Within r2SCAN+D4, rhombohedral La2TeI2 (R-3m) (orbitals: I La Te) is found to have an I-s character of the states at the Fermi energy in an isolated layer of 0.00 %, a proportion of iodine p states in the Fermi-level density of states of the isolated monolayer of 3 %, a La-s character of the states at the Fermi energy in an isolated layer of 0.00 %, a monolayer La(d) PDOS fraction at EF of 72 %, a proportion of lanthanum f states in the density of states at the Fermi energy of an isolated monolayer of 18 % and a Te-s character of the states at the Fermi energy in an isolated layer of 0.00 %.